First-principles data

| Compound | Space group | Case | experiment | Functional | Remark | Surface energy [J/m2] |
|---|---|---|---|---|---|---|
| Co2Si-type Ni2Ge | - | (001) face, 14.6 Å film | - | DFT (PBE) | - | 1.55 |
| Cs | P6_3/mmc, #194 | (0001) face, 17.6 Å film | - | DFT-LDA | - | 0.08 |
| Cs3RbBr2I2 | R-3m | (10-10) surface, 6.0 Å film | - | DFT (PBE) | doubtful: it includes the strain energy of another functional's geometry | 0.17 |
| pseudobrookite-type Ti2MgO5 | - | (001) face, 5.0 Å film | - | PW91 | doubtful: it includes the strain energy of another functional's geometry | 1.14 |
| Sr2HfTiO6 | I4/m | (100) surface, 5.6 Å film | - | DFT (PBEsol) | - | 1.07 |
| NiSnAs2 (nickel tin arsenide) | R3m, #160 | (11-20) face, 6.0 Å film | - | optB88-vdW | doubtful: it includes the strain energy of another functional's geometry | 0.67 |
| AlInNSb | P3m1, #156 | (11-20) face, 7.8 Å film | - | WC | - | 0.28 |
| intermetallic LaY | P-6m2, #187 | (11-20) face, 10.7 Å film | - | SevenNet-0 (machine-learned potential) | - | 0.51 |
| NbWSi4 (niobium tungsten silicide) | P2_1/m, #11 | (010) face, 6.9 Å film | - | DFT (PBE) | doubtful: it includes the strain energy of another functional's geometry | 2.14 |
| PtPdZn2 | Cmcm | (001) surface, 8.1 Å film | - | DFT (PBEsol) | - | 1.74 |
| CaNi2Si2 (calcium nickel silicide) | I4/mmm, #139 | (100) face, 4.0 Å film | - | DFT-LDA | - | 1.66 |
| pyrite-type SiP2 | Pa-3 | (001) surface, 11.4 Å film | - | r2SCAN meta-GGA | doubtful: it includes the strain energy of another functional's geometry | 0.59 |
| In2NP | P3m1 | (11-20) surface, 7.8 Å film | - | DFT (PBE) | - | 0.37 |
| InGa2P3 (indium gallium phosphide) | P6_3mc, #186 | (10-10) face, 6.8 Å film | - | PET-OMAD-S (machine-learned potential) | - | 0.65 |
| Hf2TiC3 | P-3m1 | (10-10) surface, 11.1 Å film | - | PET-MAD-S 1.6 (machine-learned potential) | - | 4.06 |
| orthorhombic LuLaO3 | - | (100) face, 8.8 Å film | - | DFT (PBE) | doubtful: it includes the strain energy of another functional's geometry | 1.00 |
| rock salt HfN | Fm-3m, #225 | (110) face, 9.5 Å film | - | WC | doubtful: it includes the strain energy of another functional's geometry | 3.04 |
| HfZrNbN3 (hafnium zirconium niobium nitride) | I4mm, #107 | (110) face, 4.5 Å film | - | PET-OMat-S (machine-learned potential) | - | 1.12 |
| GeSc2Se2Te2 | Imm2, #44 | (100) face, 5.6 Å film | - | DFT (PBEsol) | - | 0.22 |
| Au3Cd | Pm-3m | (111) surface, 9.7 Å film | - | DFT (PBE) | - | 0.62 |
| intermetallic TaNbRu2 | P4/mmm, #123 | (110) face, 4.3 Å film | - | r2SCAN meta-GGA | doubtful: it includes the strain energy of another functional's geometry | 2.51 |
| alpha-cristobalite SiO2 | P41212 | (001) surface, 7.0 Å film | SiO2 (phase not stated): mean surface energy 0.307 J/m² (silica) | DFT (PBEsol) | - | 2.05 |
| body-centered cubic W | - | (311) face, 4.8 Å film | W (Im-3m): mean surface energy 2.9 J/m² (crystal-vapour) | spline MEAM (force field) | - | 3.52 |
| MnSe (manganese selenide) | P6_3/mmc, #194 | (10-10) face, 6.5 Å film | - | DFT (PBEsol) | not the ground state | 0.58 |